Computed values

crystal; system; functional; remark; result
4H-SiC(0001̄) with one H per top C atom, after an uptake of 2.0 HCl nm⁻²; removal of one surface atom as SiCl(g), 0.98 nm² surface cell; HSE06//r2SCAN+rVV10; "not checked against measurements; a rebuilt layer, which a real surface needn't reach; an upper bound; on the hexagonally stacked one of this polytype's two terraces"; energy of removal at the most favourable site found, using surface ligands where any are needed 8.74 eV
SiO2 on Si0.5Ge0.5(001) strained to Si; "Si atom (bonded to 1 O at 1.66 Å, 1 Ge at 2.32 Å and 2 Si at 2.32 to 2.61 Å; 1.4 Å from the defect's centre; 0.9 Å into the Si0.5Ge0.5 from the interface) at an O vacancy (charge 0; 0.4 Å into the Si0.5Ge0.5 from the interface) in a stack"; PBEsol ΔSCF on HSE06 geometries; "atoms' shifts narrowly missed their lab check; one small model of the interface; the alloy is an ordered stand-in; the frozen core made Si's shifts 12% too large in test molecules"; "Si 2p CLS vs. the mean BE in the defect-free Si₀.₅Ge₀.₅ interior 0.77 eV; Si 2p initial-state shift with respect to the average binding energy in the interior of the Si₀.₅Ge₀.₅ without the defect 0.55 eV; core-hole relaxation part of the Si 2p chemical shift with respect to the mean line inside the defect-free Si₀.₅Ge₀.₅ 0.22 eV"